Simulation summary

zincblende beryllium polonide by r2SCAN meta-GGA => elongation ratio of the Wulff shape 1, flatness of the crystal's equilibrium form 1, surface area fraction of the dominant form on the equilibrium crystal shape 100 %, weighted surface energy of the Wulff shape 0.348 J/m², formation energy of a 5 nm nanoparticle -0.059 eV/atom, sphericity (Wulff construction) 0.90
Ta7V6 (R-3m) by r2SCAN meta-GGA => elongation ratio of the Wulff shape 1, flatness of the crystal's equilibrium form 1.02, surface area fraction of the dominant form on the equilibrium crystal shape 24 %, weighted surface energy of the Wulff shape 2.80 J/m², formation energy of a 5 nm nanoparticle 0.284 eV/atom, sphericity (Wulff construction) 0.98